Simulation summary

Crystal & Case & Method & Absorptance of the freestanding film at 193 nm [%] \\
\hline
CuAuRb2Te2 & film with its surfaces parallel to the (100) planes, around 8 Å in thickness, indices relative to the ordered structure's axes, outermost Rb exchanged for Cs & PBEsol & 11.77 \\